Calculated properties

crystal & symmetry & system & functional & remark & result & measured \\
\hline
Mg$_2$ZrTiN$_4$ (magnesium zirconium titanium nitride) & P2/m & neutral point defect V$_{N}$ (next to 3 Mg, 1 Ti and 2 Zr), 48 atoms per supercell, pure elements as reference & DFT-r2SCAN & - & formation energy 3.5 eV & - \\
La3Ni2Ge2 & Immm & (010) surface, 8.6 Å film & DFT-r2SCAN & - & density of states within about 0.2 eV of the Fermi level 0.715 states/eV per atom & - \\
Au9AgIn2 & P4/mmm & neutral In interstitial, 24-atom cell & OFR2 & - & density of states within about 0.4 eV of the Fermi level 0.317 states/eV per atom & - \\
Ba$_3$Hf$_2$O$_7$ (barium hafnium oxide) & I4/mmm & point defect Ca$_{Ba}$ (9-fold site), substituted fraction x = 1/6 & DFT-PBEsol & - & substitution energy 0.3 eV & - \\
double perovskite K$_2$LiAlH$_6$ & - & - & AM05 & - & volume 12 Å³ per atom & - \\
intermetallic LaSc$_5$Zn$_4$ (1 0 1) & P4/mmm & t$_{film}$ = 13.1 Å & vdW-DF3-opt2 & doubtful: it includes the strain energy of another functional's geometry & surface energy 1.5 J/m² & - \\
InGa$_2$AsSb$_2$ & Pm & point defect Ge$_{As}$ (next to 4 Ga), substituted fraction x = 1/4 & DFT-PBEsol & - & theoretical gap between filled and empty levels 0.000 eV & - \\
LuVNO & P4/mmm & neutral point defect Vac$_{O}$, 32 atoms per supercell, pure elements as reference & MS-PBEl & doubtful: it includes the strain energy of another functional's geometry & formation energy 5.2 eV & - \\
InHBr & C2/m & (001) surface, 17.9 Å film & DFT-r2SCAN & - & electron affinity 2.8 eV & - \\
intermetallic YSc$_3$Zn$_8$ & P3m1 & neutral point defect Y$_{Zn}$ (site 4 of 4), 36 atoms/cell & DFT-r2SCAN & - & mean outward shift of the defect site's first shell of neighbours 0.121 Å; largest shift of a host atom 0.180 Å & - \\
GaAl3B2P6 & C2 & Ge substituting for P (next to 2 Al and 2 B), 1 in 18 & DFT-r2SCAN & - & lattice constant a 5.099 Å; lattice constant b 16.12 Å; lattice constant c 5.101 Å; mean distance from the doped site to its 4 nearest neighbours 2.301 Å; change in volume per atom 0.578 % & - \\
BaMgAsH & P3m1 & - & SevenNet-0 (machine-learned potential) & - & formation energy -0.9 eV per atom & - \\
Ru$_2$Si (ruthenium silicide) & Pnma & (0 1 0) face, t$_{film}$ = 8.0 Å & BEEF-vdW & doubtful: it includes the strain energy of another functional's geometry & surface energy 2.3 J/m² & - \\
Y4Zn3Al & R-3m & (10-10) surface, 7.2 Å film & DFT-r2SCAN & - & mean distance to the nearest neighbour 2.975 Å; distance between the film's outermost nuclei 5.776 Å; shortest distance between two atoms 2.871 Å & - \\
TaNbW$_2$C$_3$ (tantalum niobium tungsten carbide) & R3m & neutral point defect W$_{Nb}$, 28 atoms/cell & DFT-r2SCAN & - & mean outward shift of the defect site's first shell of neighbours -0.021 Å; largest shift of a host atom 0.042 Å & - \\
ilmenite-type ZnGeO3 & R-3 & (10-11) surface, 4.1 Å film & DFT (LDA) & doubtful: it includes the strain energy of another functional's geometry & surface energy 1.2 J/m² & - \\
intermetallic W$_3$Mo & P4/mmm & neutral point defect C$_{i}$, 32 atoms per supercell, pure elements as reference & DFT-r2SCAN & - & formation energy 2.0 eV & - \\
intermetallic ZrNb$_2$Al & P4/mmm & neutral point defect Nb$_{i}$, 32 atoms/cell & OFR2 & - & density of states within about 0.4 eV of the Fermi level 0.797 states/eV per atom & - \\
MnRh2Al & Fm-3m & Cr substituting for Mn, 1 in 8 & PBEsol+DMFT & - & largest lasting moment of a d shell in the paramagnet 3.854 μB; largest instantaneous moment of a d shell 3.979 μB & - \\
CuAl$_2$Se$_3$I (0 1 0) & Cm & t$_{film}$ = 7.8 Å & r2SCAN+D3(BJ)-ATM & - & theoretical band gap 1.1 eV & - \\
Ru$_3$B (ruthenium boride) & Cmcm & (1 1 0) face, t$_{film}$ = 5.3 Å & DFT-PBEsol & - & theoretical band gap 0.0 eV & - \\
Zr$_2$TaGe$_2$ (zirconium tantalum germanide) & P4/mbm & (1 0 0) face, t$_{film}$ = 10.4 Å & DFT-HSE06 & - & density of states within about 0.2 eV of the Fermi level 0.567 states/eV per atom & - \\
LaYSc$_2$O$_6$ (lanthanum yttrium scandium oxide) & Pmn2$_1$ & neutral point defect V$_{La}$, 40 atoms/cell & DFT-PBEsol & - & net spin moment of the cell 3 μB; largest spin moment on one atom 0.364 μB & - \\
TiSi2C3 & Imm2 & (010) surface, 9.6 Å film & BLYP & - & ionization energy 5.1 eV & - \\
intermetallic Ni$_4$AgIn & F$\bar{4}$3m & point defect Pd$_{Ag}$, substituted fraction x = 1/4 & DFT-HSE06 & not the ground state; doubtful & substitution energy -0.8 eV & - \\
Ag2AlTe3 & Cc & - & AM05 & - & density of states within about 0.4 eV of the Fermi level 0.463 states/eV per atom & - \\
Au6InSn3 & Cmc21 & neutral C interstitial, 40-atom cell & DFT-PBEsol & - & density of states within about 0.4 eV of the Fermi level 0.363 states/eV per atom & - \\
Sc$_2$Te$_3$ (scandium telluride) & R$\bar{3}$ & (10$\bar{1}$0) face, t$_{film}$ = 8.1 Å & DFT-PBEsol & - & electron affinity 4.6 eV & - \\
PbTiO$_3$ (lead titanium oxide) & C2/m & (0 1 0) face, t$_{film}$ = 5.7 Å & DFT-r2SCAN & - & ionization energy 5.5 eV & PbTiO3 (P4mm): ionisation energy = 6.9 eV (valence band maximum relative to vacuum) \\
ZrPtSi & P-62m & (10-10) surface, 9.5 Å film & HSE12 & - & work function 4.3 eV & - \\
NbCo4Ag & F-43m & - & DFT (LDA) & - & density of states within about 0.4 eV of the Fermi level 1.405 states/eV per atom; spin polarisation near the Fermi level -45.19 %; largest spin moment on one atom 0.822 μB & - \\
Zr$_4$SO$_3$H$_4$Br$_4$ & R3m & - & rMS-RPBEl & doubtful: it includes the strain energy of another functional's geometry & energy of mixing from ZrSHBr and ZrOHBr in the R3m structure -7.256 meV/atom & - \\